HSE06 on r²SCAN geometries run on amorphous InGaZnO_x (In/Ga/Zn molar ratio 3/1/2), Zn atom (bonded to 4 O; 3.25 Å from the defect) at an O vacancy holding one H (charge +1; as H on metal; the missing O was bonded to 1 In and 2 Zn; nearest metals Zn at 1.9 Å, Zn at 2.0 Å, In at 2.1 Å, In at 3.3 Å and Ga at 3.4 Å) (remark: such values missed their lab check; a learned potential made the glass) finished: quadrupole coupling C_Q of ⁶⁷Zn = -33.1 MHz
PBEsol on HSE06 geometries run on BN in F-43m, Mg on B's site, charge +1, spin 1, about C3v symmetry (remark: such values missed their lab check; probably depends on the cell's size; not corrected for spin contamination) finished: zero-field splitting D (spin-spin part only) = 1037 MHz, size of the zero-field splitting E (spin-spin part only) = 0.00 MHz
B3LYP-D4/C-PCM with no outer waters run on [Sn(NH2OH)(OH)(H2O)2]⁺ dissolved in water, distorted seesaw, singlet, ligand bound by 1 O on N, protonated at amine N; ligand, in any protonation state: hydroxylamine finished: bond length from Sn to the ligand's O on N = 2.202 Å, bond length from Sn to hydroxide = 2.104 Å, shortest bond length from Sn to water = 2.532 Å, longest bond length from Sn to water = 2.575 Å
PBEsol run on cubic yttrium(III) oxide in Ia-3, #206, interstitial Pt (Pt_i) diffusion, path: the lowest for long-range travel, charge 0 (remark: not checked against measurements) finished: migration barrier = 1.44 eV, migration volume (positive if pressure raises the barrier) = -8.1 Å³, slope of the migration barrier with tensile biaxial strain in the (001) plane (minimum over orientations) = 2 meV/%, slope of the migration barrier with tensile biaxial strain in the (001) plane (maximum over orientations) = 137 meV/%, slope of the migration barrier with tensile strain under uniaxial stress along [110] (minimum over orientations) = -75 meV/%, slope of the migration barrier with tensile strain under uniaxial stress along [110] (maximum over orientations) = 139 meV/%
HSE06 ΔSCF run on orthorhombic Hf0.5Zr0.5O2(100) on amorphous SiO2, Zr atom (bonded to 6 O at 1.99 to 2.79 Å and 1 Cl at 2.50 Å; bonded to the added Cl; 1.5 Å into the orthorhombic Hf0.5Zr0.5O2 from the interface) at an O vacancy with added Cl (charge +1; 0.1 Å into the amorphous SiO2 from the interface) in a stack (remark: atoms' shifts narrowly missed their lab check; one small model of the interface; the alloy is an ordered stand-in) finished: core-level Zr 3d binding-energy shift (relative to the mean line inside the orthorhombic Hf0.5Zr0.5O2 without the defect) = 0.39 eV
r²SCAN on HSE06 geometries run on monoclinic HfO2 in P21/c, W on Hf's site next to a vacancy of O, charge -2, spin 1, on the O site with 3 Hf at a mean 2.08 Å, about C1 symmetry (remark: the ground state is unsure) finished: net spin on all the Hf atoms = 0.26 electrons, net spin on all the O atoms = 0.48 electrons, net spin on all the W atoms = 1.26 electrons
r²SCAN+rVV10 run on pristine Ru(0001), band of the bend of CH bonded to two C and Ru (mixed with the C-C stretch of CH bonded to two C and Ru; the 5th highest in wavenumber of 7 such; one mode per cell) at the reacting site after the step RuCp2 → Ru(C5H5)* + C5H5*, computational cell 1.0 nm² in area (remark: the product may have lower forms) finished: share of the named motion in the band = 44 %
HSE06 run on wurtzite beryllia, complex formed by a Be-site vacancy and a Zn dopant on a Be site, most stable configuration on the diffusion path (remark: a rival form or path lies close; not checked against measurements) finished: relaxation volume (charge -2, Fermi level at the valence band top) = 14.1 Å³, relaxation volume (charge -2, Fermi level at the conduction band bottom) = -1.9 Å³
r²SCAN+rVV10 run on non-crystalline Hf2Si2O5N2, reaction Hf-O + HBr → Hf-Br + H-O of one molecule with one Hf-O bond, at one 2.24 Å bond picked for a low product, with the attacked Hf bonded to 6 O, and the leaving O to 1 Si and 2 Hf at angles of 98° and 142° to the bond, before the molecule comes (remark: a learned potential made the glass) finished: Bader charge of the attacked Hf = 2.64 e, Bader charge of the leaving O = -1.51 e
rev-vdW-DF2 run on reaction Ru(C6H6)(chd)* → Ru(C6H6)* + chd* on Al/Ru-terminated RuAl(110), chd: 1,3-cyclohexadiene (remark: this method puts whole depositions too far uphill) finished: reaction energy (each species adsorbed separately) = -2.45 eV
DD-PBE0 on r²SCAN geometries run on extra Rh atom in ordinary-density amorphous SiO2 built by bond switching, charge q = +1, average of all cells (remark: not checked against measurements; the glass is a bond-switching model) finished: barrier to migrate 10 Å from its lowest site = 0.63 eV
harmonic transition-state theory on r²SCAN+rVV10//rev-vdW-DF2 run on elementary step Mo(NH3)P(PF3)* → MoP(PF3)* + NH3* on the Mo/N termination of β-Mo2N(001) (remark: the same calculation in rev-vdW-DF2 missed its lab check on barriers) finished: log10 of the forward rate constant in s⁻¹ (200 °C) = 6.3, log10 of the forward rate constant in s⁻¹ (300 °C) = 7.6, log10 of the forward rate constant in s⁻¹ (400 °C) = 8.5
G0W0@ωB97X-D3(BJ)//ωB97X-D3(BJ) run on gaseous Hf(NCO), name: (isocyanato)hafnium (remark: not checked against measurements) finished: binding energy of occupied level 7 (counted from the highest, with levels of like energy grouped) = 17.8 eV, binding energy of occupied level 8 (counted from the highest, with levels of like energy grouped) = 28.5 eV, binding energy of occupied level 9 (counted from the highest, with levels of like energy grouped) = 33.9 eV
optB86b-vdW on r²SCAN geometries run on TiTaN2 in I41/amd, #141, Au dopant on a Ti site, chemically ordered alloy (remark: not checked against measurements) finished: solution energy (against bulk Au and bulk Ti) = 7.45 eV
HSE06 run on interstitial H near the interface of SiO2 on Si0.75Ge0.25(110) strained to Si, 0.2 Å into the Si0.75Ge0.25 from interface 1, bonded to 1 Si at charge +1, bonded to 1 Si at charge -1 (remark: one site in one model; a metastable level; its rebonding leaves an atom further out short of a bond; its depth differs with its charge; this method missed its lab check) finished: transition level above valence band of Si0.75Ge0.25 (0/-1) = 0.31 eV, transition level below conduction band of Si0.75Ge0.25 (0/-1) = 0.59 eV, transition level above valence band of amorphous SiO2 (0/-1) = 4.12 eV, transition level below conduction band of amorphous SiO2 (0/-1) = 3.35 eV
B3LYP-D4/C-PCM run on intermediate in the aqueous cleavage of the Ge-F bond of Ge(OH)3-F by F⁻, 3 further explicit waters, etchant at 1 mol/L, associative path; at this point: adduct finished: Ge-F distance (bond to the leaving group) = 1.854 Å